Calculated properties

r²SCAN+rVV10 run on a-Al0.53Y0.24Hf0.23O1.61 (remark: a learned potential made the glass; this method failed its lab check; its conductivities tend to be low) finished: κ_AF at 600 K = 1.10 W/(m·K)
r²SCAN+rVV10 run on a-In0.63Ga0.29Sn0.08Ox (remark: a learned potential made the glass; this method failed its lab check; its conductivities tend to be low) finished: κ_AF at 600 K = 0.887 W/(m·K)
r²SCAN+rVV10 run on a-Ga0.52Ge0.28W0.2O1.94 (remark: a learned potential made the glass; the cells have voids; this method failed its lab check; its conductivities tend to be low) finished: κ_AF at 100 K = 0.338 W/(m·K), κ_AF at 150 K = 0.432 W/(m·K), κ_AF at 200 K = 0.492 W/(m·K), κ_AF at 250 K = 0.534 W/(m·K), κ_AF at 400 K = 0.604 W/(m·K), κ_AF at 500 K = 0.628 W/(m·K)
r²SCAN+rVV10 run on amorphous silicon-nitrogen-hydrogen (83 at.% Si, 10 at.% N and 7 at.% H, 2.191 g/cc) (remark: a learned potential made the glass; this method failed its lab check; its conductivities tend to be low) finished: κ_AF at 100 K = 0.412 W/(m·K), κ_AF at 150 K = 0.538 W/(m·K), κ_AF at 200 K = 0.609 W/(m·K), κ_AF at 250 K = 0.650 W/(m·K), κ_AF at 400 K = 0.704 W/(m·K), κ_AF at 500 K = 0.718 W/(m·K)
r²SCAN+rVV10 run on a-Ge0.28Se0.49S0.23 (remark: a learned potential made the glass; this method failed its lab check; its conductivities tend to be low) finished: κ_AF at 600 K = 0.147 W/(m·K)
r²SCAN+rVV10 run on a-Ti0.67Zr0.2Ta0.13O2.06 (remark: a learned potential made the glass; this method failed its lab check; its conductivities tend to be low) finished: κ_AF at 600 K = 1.25 W/(m·K)
r²SCAN+rVV10 run on a-Ge0.15Sb0.17Te0.47S0.21 (remark: a learned potential made the glass; this method failed its lab check; its conductivities tend to be low) finished: κ_AF at 100 K = 0.124 W/(m·K), κ_AF at 150 K = 0.129 W/(m·K), κ_AF at 200 K = 0.131 W/(m·K), κ_AF at 250 K = 0.132 W/(m·K), κ_AF at 400 K = 0.134 W/(m·K), κ_AF at 500 K = 0.134 W/(m·K)
r²SCAN+rVV10 run on a-Ge0.18Te0.32Se0.5 (remark: a learned potential made the glass; this method failed its lab check; its conductivities tend to be low) finished: κ_AF at 100 K = 0.116 W/(m·K), κ_AF at 150 K = 0.121 W/(m·K), κ_AF at 200 K = 0.123 W/(m·K), κ_AF at 250 K = 0.124 W/(m·K), κ_AF at 400 K = 0.125 W/(m·K), κ_AF at 500 K = 0.126 W/(m·K)
r²SCAN+rVV10 run on a-Zr0.55Y0.45O1.78 (remark: a learned potential made the glass; this method failed its lab check; its conductivities tend to be low) finished: κ_AF at 600 K = 1.11 W/(m·K)
r²SCAN+rVV10 run on amorphous carbon-hydrogen (65 at.% C and 35 at.% H, 1.858 g/cc) (remark: a learned potential made the glass; this method failed its lab check; its conductivities tend to be low) finished: κ_AF at 100 K = 0.362 W/(m·K), κ_AF at 150 K = 0.572 W/(m·K), κ_AF at 200 K = 0.758 W/(m·K), κ_AF at 250 K = 0.917 W/(m·K), κ_AF at 400 K = 1.25 W/(m·K), κ_AF at 500 K = 1.39 W/(m·K)
r²SCAN+rVV10 run on amorphous Si47N43O10 at 2.877 g/cm³ (remark: a learned potential made the glass; this method failed its lab check; its conductivities tend to be low) finished: κ_AF at 100 K = 0.470 W/(m·K), κ_AF at 150 K = 0.742 W/(m·K), κ_AF at 200 K = 0.945 W/(m·K), κ_AF at 250 K = 1.09 W/(m·K), κ_AF at 400 K = 1.34 W/(m·K), κ_AF at 500 K = 1.42 W/(m·K)
r²SCAN+rVV10 run on a-Zn0.76Hf0.24O1.24 (remark: a learned potential made the glass; this method failed its lab check; its conductivities tend to be low) finished: κ_AF at 600 K = 0.835 W/(m·K)